First-principles data

The ligand transfer F* + HBr → Br* + HF, which hands Br to the added Zr atom (originally bonded to 6 F) on β-ZrF4(100) with one added ZrF4 unit (in-plane supercell area: 1.54 nm2) was studied in r2SCAN+rVV10, where its length of the new Br-Zr bond in the product equals 2.48 Å.